Computed values

NaCoBeH$_6$ (P3m1, trigonal) by r²SCAN, of the electrons alone, at long wavelengths -> index of refraction (n) 1.756, birefringence magnitude 0.452
LaScN2 (R-3m, No. 166) by r²SCAN+rVV10 -> min. optical phonon freq. 56 cm-1, ω$_{max}$(Γ) with LO–TO splitting 558 cm-1
KSr3UO6 (R-3c) by DFT (r2SCAN) (remark: the magnetic order is undecided) -> maximum atomic magnetic moment μ$_{max}$ 0.89 μB, spontaneous magnetization 0.00 T, energy of the lowest non-ferromagnetic order relative to the ferromagnetic state 0.0 meV per magnetic atom
In$_{10}$Pb$_3$Te$_3$ (P4/mmm, tetragonal) by r²SCAN+rVV10 -> density 7.64 g/cm^3, atomisation energy per atom 2.85 eV atom⁻¹, total DOS at the Fermi energy 0.34 per eV per atom
Mg$_2$ZrNi$_9$B$_6$ (C222, orthorhombic) by a learned potential, at 300 K with vibrations, on a structure that the potential relaxed and DFT didn't -> vibrationally corrected equilibrium volume at room temperature (machine learning interatomic potential) 10.15 Å^3/atom
Y$_3$Si$_2$C$_2$ (Cmmm, orthorhombic) by DFT (r2SCAN) -> flat-surface solar absorptance 54 %, −ε$_1$/ε$_2$ at 532 nm 0.00, 532 nm reflectivity 40 %, T$_{vis}$ (daylight, 10 nm thick film) 35 %, ΔR between polarizations at 532 nm 5 points
Yb$_2$RhH$_6$ (Fm$\bar{3}$m, cubic) by DFT (r2SCAN) -> cell volume per atom 10 Å^3/atom
TlCuI$_2$ (I4/mcm, tetragonal) by r²SCAN+rVV10 -> total magnetic moment per atom 0.0 μB per atom